Task: estimate the a hydrogen-like model (on r2SCAN's band mass) result for Nb at the Ti position (Nb(Ti)) in Ti3GeO8 [P-4m2] (remark: a hydrogen-like estimate).
Answer: dopant donor level below the CBM (HSE06) 0.01 eV and distance of the deepest charge transition level from the closer band edge, calculated with HSE06 0.01 eV

Task: estimate the r2SCAN result for LiRh6In5 [C2/m].
Answer: mean atomic volume 15.9 Å³ per atom

Task: estimate the r2SCAN result for the (103) surface of VNi2Be [P4/mmm] (no spin).
Answer: E_vac − EF 4.79 eV

Task: estimate the r2SCAN+rVV10 result for Cu4HfTe4 [I-42m] (remark: another defect is cheaper).
Answer: minimum site-exchange energy of two unlike atoms 2.36 eV